Calculations on the band of the antisymmetric N-C stretch of CH3 bonded to N (the highest in wavenumber of 3 such; one mode per cell) at the reacting site after the step Hf-O-H* + SiH(NMe2)3 → Hf-O-SiH(NMe2)2* + HNMe2 (earlier: HfCl4 binds at O-H and loses Cl as HCl, then H2O replaces the grafted group's Cl with OH, releasing HCl (three times)) on α-cristobalite SiO2(101) with 4.9 single silanols per nm² (1.6 nm² cell) with r2SCAN+rVV10 (remark: not checked against measurements; the product may have lower forms) yield a per-cell infrared absorption intensity for light polarized normal to the surface of 62 km/mol.